First-principles data

formula	case	functional	remark	result
bare Ag(111) surface	ordered monolayer of the phosphonic acid C8H19O3P (R-PO(OH)2 → RPO3H* + ½ H2, R = octyl), 2-molecule cell, 3.97 molecules/nm²	BEEF-vdW on rev-vdW-DF2 geometries	this kind of calculation missed its lab check; such changes were mostly too negative	work function difference (coated minus uncoated) -0.36 eV
unmodified Cu2O (111) surface	ordered monolayer of the phosphonic acid C6H2F5O3P (R-PO(OH)2 → RPO3H* + H*, R = pentafluorophenyl, H* on a surface anion), 2-molecule cell, 3.23 molecules/nm²	BEEF-vdW on rev-vdW-DF2 geometries	this kind of calculation missed its lab check; such changes were mostly too negative; a non-stoichiometric surface may be more stable; includes a rearrangement of the surface	work function shift relative to the uncoated surface, from the vacuum potential step in the absence of band bending 0.73 eV
bare W(110)	ordered monolayer of the phosphonic acid C6H6F9O3P (R-PO(OH)2 → RPO3H* + ½ H2, R = 1H,1H,2H,2H-perfluorohexyl), 3.54 molecules per nm², 1 per cell	rev-vdW-DF2	this kind of calculation missed its lab check; such changes were mostly too negative	work function difference (coated minus uncoated) -1.02 eV
bare Ir(111)	ordered monolayer of the carboxylic acid C19H38O2 (R-COOH → RCOO* + ½ H2, R = octadecyl), 3.93 molecules per nm², 1 per cell	BEEF-vdW on rev-vdW-DF2 geometries	this kind of calculation missed its lab check; such changes were mostly too negative	work function difference (coated minus uncoated) -1.92 eV